DFT results

PBEsol ΔSCF on r²SCAN+rVV10 geometries run on hydroxylated α-cristobalite SiO2(101) (single silanols, 4.9 OH/nm²), surface O atom (bonded to Si, and to In of the adsorbate; 0.3 Å below the adsorbate-free surface's top heavy atom) beside the adsorbed product of the step O-InMe2* + H2O → O-InMe(OH)* + CH4 (earlier: InMe3 binds at O-H and loses Me as CH4), adsorbed at a surface density of 0.61 × 10¹⁴ per cm² (remark: its lab check passed, but had no case like this; the product may have lower forms) finished: BE(O 1s) relative to E_vac of the surface prior to adsorption (single-line experimental calibration) = 536.38 eV, O 1s binding energy shift relative to the substrate peak = -1.56 eV